Simulation summary

crystal & space group & system & theory & theoretical E$_g$^dir [eV] \\
\hline
ordered Na$_{0.5}$Li$_{0.5}$Cl$_{0.5}$I$_{0.5}$ & R3m, No. 160 & at 2 GPa & DFT (LDA) & 3.144 \\